[GW (G₀W₀@PBE)] HfO2 in P42/nmc, at 12 GPa: calculated minimum direct energy gap = 6.472 eV; vs expt.: HfO2 (phase not stated) at ambient pressure: smallest direct gap 5.9 eV
[LDA] GeBi2Sb2S7 in P3m1: hole effective mass (harmonic mean over directions) = 0.390 mₑ
[PBE] Pt3Al3BC in Amm2: density of electronic states g(E) within roughly 0.2 eV on either side of the Fermi level = 0.368 states/eV per atom
[PBE] Au4PbSnP4 in Amm2, under biaxial strain of -2.25% in the (001) plane, other dimensions fixed: average nearest-neighbor distance = 2.381 Å, min. Pb–1NN distance = 2.907 Å, d_max from Pb to its first coordination shell = 3.289 Å
[PBE] Na3VAs2 in Ibam: largest atomic spin magnetic moment = 0.250 μB
[GW (G₀W₀@PBE)] cubic perovskite caesium lead bromide: calculated band gap = 2.54 eV
[PBEsol] zircon-type ScPO4 in I41/amd (remark: doubtful): hole effective mass (harmonic mean over directions) = 2.431 mₑ
[LDA] Ru5Si3 in Pbam, +1.2% [001] uniaxial strain: density of electronic states g(E) within roughly 0.4 eV on either side of the Fermi level = 0.713 states/eV per atom, strain energy = 1.909 meV atom⁻¹, longitudinal stress in uniaxial tension (+) or compression (−) = 3.892 GPa
[GFN1-xTB (tight binding)] Mo3ReS8 in Imm2, at a pressure of 2 GPa (remark: doubtful: it relaxed to a cell whose proportions differ from the given one's by over 8%): density of electronic states g(E) within roughly 0.4 eV on either side of the Fermi level = 0.228 states/eV per atom
[revPBE+SOC] ZrAl2Sn in Pmm2, +2% [100] uniaxial strain: density of electronic states g(E) within roughly 0.2 eV on either side of the Fermi level = 0.431 states/eV per atom
[PBE] CdPbSSe in R3m: hole effective mass (harmonic mean over directions) = 0.592 mₑ
[PBE] GaNbS2Se2, free-standing 2D crystal (remark: doubtful): ionisation energy = 5.46 eV
[LDA] ordered WSe0.5Te1.5, free-standing 2D crystal (remark: doubtful): conduction band minimum below the vacuum level = 3.62 eV
[PBE] Fe5ZnO8 in F-43m: largest atomic spin magnetic moment = 3.811 μB
[PBEsol] ScRh3Co3P4 in Pm, -1.2% [010] uniaxial strain: lattice parameter a = 6.680 Å, lattice parameter b = 3.507 Å, cell parameter along the c axis = 6.680 Å, theoretical density = 7.992 g cm⁻³, average nearest-neighbor distance = 2.273 Å, min. Co–1NN distance = 2.173 Å
[r2SCAN] WMoTiSi3 in Amm2: formation energy from the elements = -0.28 eV atom⁻¹